Computed values

Task: estimate the rev-vdW-DF2 result for the Zn_n cluster (n = 2) on silylated α-cristobalite SiO2(101) (OSiMe3 coverage 2.4 nm⁻², OH coverage 2.4 nm⁻²) (lowest form found, unreacted with the surface) (remark: the same calculation in r2SCAN+rVV10 missed its lab check; an atom lies within the surface; may include a change of the surface itself; includes the cost of raising sunken adatoms to the surface; a cluster changed between flat and heaped in this method; the flat form isn't level).
Answer: island binding energy per atom with respect to well-separated adatoms (> 0 if bound) -0.03 eV and adatom detachment energy (one atom, final state an isolated adatom) -0.07 eV

Q: What does HSE06+D3(BJ)//r²SCAN+rVV10 give for In_2 cluster on 1L-MoTe2 (lowest form found, unreacted with the surface) (remark: the same calculation in r2SCAN+rVV10 missed its lab check)?
A: The island binding energy per atom with respect to well-separated adatoms (> 0 if bound) is 0.00 eV, the adatom detachment energy (one atom, final state an isolated adatom) is -0.01 eV and the cluster binding energy per atom with respect to atoms in vacuum (> 0 if bound) is 1.74 eV.